First-principles data

[PBE] Ni8In3Bi (P-6m2), at 3 GPa: cell volume per atom = 14.2 Å³/atom
[r²SCAN] Hf2ZrO6 (P-3m1), at 15 GPa: cell volume per atom = 10.2 Å³/atom
[PBEsol+SOC] SnGe (F-43m): cell volume per atom = 28.8 Å³/atom
[GLLB-SC] Pb4S3Se (Pm): direction-averaged hole mass mh (harmonic mean) = 0.144 m_e